rhombohedral TaRh$_{3}$ (space group R-3m) was studied in r²SCAN+SOC, where its enthalpy of formation equals -0.63 eV/atom.
orthorhombic Cu$_{2}$Ta$_{3}$NbSb$_{6}$ (space group Fmm2) was studied in WC (remark: doubtful: it includes the strain energy of another functional's geometry), where its enthalpy of formation equals -0.05 eV/atom.